| crystal | system | method | remark | apparent activation energy relative to the gas-phase reactant [eV] |
|---|---|---|---|---|
| the reaction Ru(acac)2(CO)2* → Ru(acac)2(CO)* + CO* on Ru(10-15) precovered with 5.9 O per nm² | 1.69 nm² cell, acac: acetylacetonate | RPBE//rev-vdW-DF2 | the layer rearranges into a higher form than its reference, and a lower one may exist; the search may have missed a lower arrangement of the layer; any barrier to entering the layer is left out; the top lies below the separated reactants or products | 1.65 |